[a mean-field microkinetic model on optB88-vdW//rev-vdW-DF2 (worse than guessing on published processes)] thermal ALD of CuAl2 on Al/Cu-terminated θ-CuAl2(101) from Cu(P(CH3)3)Cp, then AlCl3, then H2, doses: 10 Pa for 2 s then 100 Pa for 10 s then 100 Pa for 10 s, with 5 s purges (remark: this model missed its lab check; the precursor already loosens a ligand as it lands; the model has no sink for the precursor's carbon, so any that stays limits growth; saturation is unsure, as dense layers rebuild the surface; self-limited growth, off the film's composition): net per-cycle Al growth at 400 °C = 0.00 atoms/nm², net per-cycle Cu growth at 400 °C = 12 atoms/nm²
[a mean-field microkinetic model on r2SCAN+rVV10//rev-vdW-DF2 (worse than guessing on published processes)] thermal ALD of CuAl on Al/Cu-terminated η2-CuAl(001) (axes b < c < a) from [CuI]3, then Al(CH3)2Cl, then H2, doses: 10 Pa for 2 s then 100 Pa for 10 s then 100 Pa for 10 s, with 5 s purges (remark: this model missed its lab check; growth may be false or begin too cold, as the functionals may put it too far downhill; growth from the precursor alone may be false; saturation is unsure, as dense layers rebuild the surface; unlimited, CVD-like growth from an endless supply of gas, off the film's composition, with solid CuI favoured): net per-cycle Al growth at 200 °C = 0.23 atoms/nm², net per-cycle Cu growth at 200 °C = 51 atoms/nm²
[a mean-field microkinetic model on optB88-vdW//rev-vdW-DF2 (worse than guessing on published processes)] thermal ALD of NiAl on Al-terminated NiAl(100) using Ni(CO)4 followed by Al(N(CH3)2)3 and then H2, doses: 10 Pa for 2 s then 100 Pa for 10 s then 100 Pa for 10 s, with 5 s purges (remark: this model missed its lab check; growth from the precursor alone may be false; the model has no sink for the precursor's carbon, so any that stays limits growth; saturation is unsure, as dense layers rebuild the surface; no growth of NiAl, with solid C favoured; that may be false, as this functional puts deposition too far uphill; the precursor alone deposits more if its residues can form a compound): net per-cycle Al growth at 100 °C = 0.0091 atoms/nm², net per-cycle Ni growth at 100 °C = 0.0097 atoms/nm²
[a mean-field microkinetic model on r2SCAN+rVV10//rev-vdW-DF2 (worse than guessing on published processes)] thermal ALD of ZrAl3 on Al-terminated D023-ZrAl3(110) from Zr(N(CH3)2)3Cp, then Al(CH3)2Cl, then H2, doses: 10 Pa for 2 s then 100 Pa for 10 s then 100 Pa for 10 s, with 5 s purges (remark: this model missed its lab check; the model has no sink for the precursor's carbon, so any that stays limits growth; no growth of ZrAl3, with solid AlN favoured; that may be false, as this functional puts deposition too far uphill; the co-reactant alone keeps depositing its own metal): net per-cycle Al growth at 300 °C = 0.019 atoms/nm², net per-cycle Zr growth at 300 °C = 0.00 atoms/nm²
[a mean-field microkinetic model on optB88-vdW//rev-vdW-DF2 (worse than guessing on published processes)] thermal ALD process for Ni2Al3 with Ni(CH2CHCH2)2 as the first precursor and AlH(CH3)2 as the second reactant on Al-terminated Ni2Al3(10-11), doses: 10 Pa for 2 s then 100 Pa for 10 s, with 5 s purges (remark: this model missed its lab check; growth from the precursor alone may be false; the precursor already loosens a ligand as it lands; the model has no sink for the precursor's carbon, so any that stays limits growth; no growth of Ni2Al3, with solid C favoured; that may be false, as this functional puts deposition too far uphill; the co-reactant alone keeps depositing its own metal; not yet steady; a gap in growth may be false, as a full layer can jam in the model): net per-cycle Al growth at 200 °C = 0.35 atoms/nm², net per-cycle Ni growth at 200 °C = 0.00 atoms/nm²